Compound	Symmetry	System	experiment	Functional	Calculated bandgap energy [eV]
SrAu2Sn2	I4/mmm	-	-	rev-vdW-DF2	0.00
Cd3HgS2Te2	P3m1	+2% uniaxial strain along [0001], other dimensions held	-	N12	0.00
zinc-blende AlAs	-	[001], [110] shear strain component = +2.4%	unstrained AlAs (F-43m): band gap = 2.2 eV (298 K)	WC	1.22
wurtzite AlP	P63mc	+1.6% biaxial strain in the (0001) plane, other dimensions held	unstrained AlP (F-43m): band gap = 2.49 eV (300 K, indirect)	r2SCAN	2.28
zinc-blende InP	-	-	band gap = 1.35 eV (300 K)	HSE06	1.39
Al1 As7 Ga7 Sb1	R3m	-	-	HSE06	0.54
As4 Ge3	I-43d	-	-	LDA	0.00
SrMgC4	Cmmm	-	-	HSE06	3.28
Ca3 S1 Te2	I4/mmm	-	-	DD-r2SCANH	2.92
C6 Ge1 Si5	P31m	lattice fixed to that of SnSi5C6	-	MS2	2.77
Cd3 Hg1 Pt4	I4/mmm	-	-	r2SCAN+SOC	0.00
W3VC2N2	R-3m	-	-	r2SCAN	0.00
Al2 In1 Mg3 Y6	Immm	-	-	HSE06	0.00
Ag2NaLiZn2Se4	C222	-	-	evGW0@PBEsol	2.12
Heusler NbCo2Al	-	biaxial ε∥ = +0.8%, (001) plane	-	HSE06	0.00
Br1 Cs3 I2	P-3m1	-	-	HSE06	4.86